The (1 0 0) facet of Mg2Zn3Al2 in No. 12 (9.1 Å thick) was studied in DFT-PBEsol, where its work function Φ equals 3.89 eV.
Within DFT-HSE06, the (001) surface of Ta5Nb6Pd in Immm (6.9 Å film) is found to have a work function Φ of 4.63 eV.
Within DFT-r2SCAN, the (1 0 0) facet of Hf5C4N in No. 12 (9.4 Å thick) is found to have a work function Φ of 4.11 eV.
Within DFT-PBEsol, a sheet of TaMn2S6 is found to have a work function Φ of 5.50 eV.
Within DFT (LDA), an ultrathin sheet of tolbachite (CuCl2) in No. 12 (1L) (remark: doubtful) is found to have a work function Φ of 6.87 eV.
Within r²SCAN+SOC, As incorporated on the Se sublattice (site 4 of 6) in a sheet of PdZrWSe6 (1 of 18 replaced) (remark: doubtful) is found to have a work function Φ of 5.43 eV.
A (101)-oriented film of V6Ga2C (thickness ≈ 9 Å, indices referred to the ordered cell, W substituted for the outermost V) was studied in GAM, where its work function Φ equals 4.13 eV.
The (0 1 0) facet of HfTaNiSi2 in No. 12 (5.7 Å thick) was studied in SOGGA, where its work function Φ equals 4.45 eV.